Within r2SCAN+U, NaSr₂LaFe₂Os₂O₁₂ [#123] is found to have an atomic volume of 12 Å^3/atom. Within r2SCAN meta-GGA, Na2HgZnBr4 [I-42m] is found to have an atomic volume of 33 Å^3/atom. Within r2SCAN meta-GGA, FePtGe₂ [#26] is found to have an atomic volume of 15 Å^3/atom. Au4Cd3Si [I4/mmm] was studied in r2SCAN+rVV10, where its atomic volume equals 19 Å^3/atom.